Computed values

bare W(100) surface, one impact of a neutral 15 eV He atom, incident along the normal, on a line that passes 1.46 Å from W at the top and 1.59 Å from W at the top, slab at 0 K, at the moment of the greatest force on the projectile by r²SCAN (remark: not checked against measurements; one trajectory, not a mean) -> relative potential energy (reference: substrate at rest, projectile far from the surface) 13.25 eV
graphite (0001), one impact of a neutral 14 eV Ar atom, incident angle 45° (0° = normal), undeflected path 2.00 Å from one C and 1.01 Å from a second, both in the topmost layer, sample at 0 K, frame with the highest force on the projectile by r²SCAN (remark: not checked against measurements; one trajectory, not a mean) -> relative potential energy (reference: substrate at rest, projectile far from the surface) 5.36 eV